When KMgPO4 (space group P21/c, monoclinic) is calculated with SG4, the V/N is 14.9 Å³ per atom. We ran r2SCAN on CsRbH2Cl4 (space group I422) (at 1 GPa) and found that its V/N is 26.7 Å³ per atom. We ran PBEsol on Co2Ni2GaSb (space group P-6m2, hexagonal) and found that its V/N is 12.3 Å³ per atom. We ran PET-OMat-S (machine-learned potential) on In4Ga3AlP8 (space group P-4m2, tetragonal) and found that its V/N is 23.5 Å³ per atom. When Si3As4 (space group P-43m, cubic) is calculated with WC, the V/N is 21.2 Å³ per atom. When Mg5NiIn (space group P4/mmm) is calculated with PBEsol, the V/N is 20.2 Å³ per atom. We ran LDA on Co7Cu (space group Fm-3m) and found that its V/N is 10.2 Å³ per atom. When Cd7S5SeTe (space group R3m, rhombohedral) is calculated with MACE-MPA-0 (machine-learned potential), the V/N is 22.3 Å³ per atom.